DFT results

| Crystal | Symmetry | Case | Functional | Remark | Result | expt. |
|---|---|---|---|---|---|---|
| BNbSe | R-3m | - | optB86b-vdW | - | volume 15 Å^3/atom | - |
| F6NaRh | R-3 | (0001)-plane biaxial strain: -0.8% | MS0 | - | electronic DOS in a window of about ±0.2 eV centered on the Fermi energy 0.625 states/eV per atom; spin polarisation near the Fermi level -100 %; largest local spin magnetic moment μ_spin 1.198 μB | - |
| Al4PtSn | P4/mmm | - | DFT (PBEsol) | without LO-TO splitting | highest optical phonon frequency at Γ 338 1/cm | - |
| fluorite-type CuAl2 | Fm-3m | - | hybrid DFT (HSE06) | - | calculated Eg 0.0 eV | CuAl2 (CuAl2 type, I4/mcm): band gap 0 eV (a metal, no gap) |